{"formula": "freestanding ZrO2 membrane with (001) faces and 6 cation layers, derived from the polar oIII polymorph (Pca2_1)", "case": "c-axis polarization, per 27 Å² cell: 1 extra OH⁻ on the positive side, 1 extra H⁺ on the negative side", "xc": "one-shot HSE06 on r2SCAN+rVV10 orbitals and geometries", "remark": "not checked against measurements; sensitive to the arrangement of H; the k-mesh can miss a band edge", "E_vac − E_CBM(bulk) at the positive polar face [eV]": 1.92, "electron affinity (EA) based on the bulk conduction band edge, on the face with negative polarisation charge [eV]": 1.94}
{"formula": "vacuum-separated HfO2 (100) slab containing 6 cation layers and constructed from the monoclinic structure (space group P21/c)", "case": "1 H2O(ads) per side per cell, cell area 27 Å²", "xc": "HSE06 on r2SCAN+rVV10 geometries", "remark": "not checked against measurements; sensitive to the arrangement of H; the k-mesh can miss a band edge", "mean electron affinity χ of the two faces, referenced to the bulk conduction band minimum [eV]": 2.04}
{"formula": "vacuum-separated Hf0.5Zr0.5O2 (100) slab containing 4 cation layers and constructed from the monoclinic structure (space group P21/c)", "case": "Hf and Zr alternating from plane to plane, clean and uncapped", "xc": "HSE06 on r2SCAN+rVV10 geometries", "remark": "not checked against measurements; the k-mesh can miss a band edge", "mean electron affinity χ of the two faces, referenced to the bulk conduction band minimum [eV]": 3.22}